Calculated properties

We ran optB88-vdW//rev-vdW-DF2 on the elementary step Al(N(CH₃)₂)2* + TiF₄* → Al(N(CH₃)₂)2F* + TiF₃* on γ-TiAl(110) with Al termination (remark: the same calculation in rev-vdW-DF2 missed its lab check) and found that its activation barrier from the separately adsorbed reactants is 0.42 eV.
We ran rev-vdW-DF2 on the reaction CH2CHC(O)CHC* + O* → CHCHC(O)CHC* + OH* on Ru(0001) (remark: this method missed its lab check) and found that its activation barrier from the separately adsorbed reactants is 1.67 eV.
When the reaction step from IrCl(CO)₃* and BH₂* to Ir(CO)₃* and BH₂Cl* on the Ir(111) facet is calculated with optB88-vdW//rev-vdW-DF2 (remark: the same calculation in rev-vdW-DF2 missed its lab check; only an estimate, as no saddle converged; further bonds break past the saddle), the activation barrier from the separately adsorbed reactants is 0.51 eV.
We ran rev-vdW-DF2 on the reaction Ni(acac)* + H* → Ni* + Hacac* on Ni/Si-terminated NiSi(111) (Hacac: acetylacetone (enol), acac: acetylacetonate) (remark: this method missed its lab check; the barrier may be far too high, as the path may not begin at the reactant's lowest pose) and found that its activation barrier from the separately adsorbed reactants is 1.63 eV.
When the reaction step from Al(CH₃)₃I* and MoO₂I* to Al(CH₃)₂I* and MoO₂(CH₃)I* on the Mo(110) facet is calculated with r2SCAN+rVV10//rev-vdW-DF2 (remark: the same calculation in rev-vdW-DF2 missed its lab check; an adsorbate has partly split; a pose with a barely broken bond is lower; a bond is so stretched that an adsorbate may be little more than its pieces; close to its periodic image, so may depend on the cell's size; the path may rise further; the barrier may be far too high, as the path may not begin at the reactant's lowest pose; only an estimate, as no saddle converged; a reactant or product has no intact minimum), the activation barrier from the separately adsorbed reactants is 0.32 eV.
We ran RPBE//rev-vdW-DF2 on the reaction Ni(CH2CHCH2)(Cp)* + H* → Ni(CH2CHCH2)* + CpH* on Ni(111) (remark: the path may rise further; a lower path, on which other bonds change too, may exist; only an estimate, as no saddle converged) and found that its activation barrier from the separately adsorbed reactants is 0.53 eV.
When the reaction CH₂CHCCHCHCHC* + O* → CHCHCCHCHCHC* + OH* on the Rh(111) surface is calculated with r2SCAN+rVV10//rev-vdW-DF2 (remark: the same calculation in rev-vdW-DF2 missed its lab check; the slab's lower magnetic state isn't used), the activation barrier from the separately adsorbed reactants is 1.41 eV.
We ran RPBE//rev-vdW-DF2 on the reaction CH₂CH* + O* → CH₂C* + OH* on the Pt(111) surface and found that its activation barrier from the separately adsorbed reactants is 1.38 eV.
When the reaction ScCl3* + H* → ScCl2* + HCl* on Al/Sc-terminated Al3Sc(111) precovered with 10.3 H per nm² (1.16 nm² cell) is calculated with RPBE//rev-vdW-DF2 (remark: the barrier may be far too high, as the path may not begin at the reactant's lowest pose; the layer rearranges into a higher form than its reference, and a lower one may exist; the saddle is mainly another motion than the bond's breaking), the activation barrier from the separately adsorbed reactants is 2.35 eV.
We ran rev-vdW-DF2 on the reaction TiBr4* + Si* → TiBr3* + SiBr* on Si-terminated C54-TiSi2(111) (remark: this method missed its lab check; the surface itself rearranges; the barrier may be too low, as DFT didn't follow the whole path) and found that its activation barrier from the separately adsorbed reactants is 0.34 eV.
We ran RPBE//rev-vdW-DF2 on the elementary step AlH(CH₃)₂* + IrF₆* → AlH(CH₃)₂F* + IrF₅* on Al/Ir-terminated IrAl(110) (remark: a bond is so stretched that an adsorbate may be little more than its pieces; the surface itself rearranges; the barrier may be far too high, as the path may not begin at the reactant's lowest pose; the saddle is mainly another motion than the bond's breaking; further bonds break past the saddle) and found that its activation barrier from the separately adsorbed reactants is 0.67 eV.
We ran optB88-vdW//rev-vdW-DF2 on the reaction Al(C2H5)* + H* → Al* + C2H6* on Al/Rh-terminated RhAl(110) (remark: the same calculation in rev-vdW-DF2 missed its lab check) and found that its activation barrier from the separately adsorbed reactants is 1.74 eV.
When the reaction CH₃C(CH₃)N* + O* → CH₃C(CH₂)N* + OH* on the W(110) surface is calculated with optB88-vdW//rev-vdW-DF2 (remark: the same calculation in rev-vdW-DF2 missed its lab check), the activation barrier from the separately adsorbed reactants is 1.39 eV.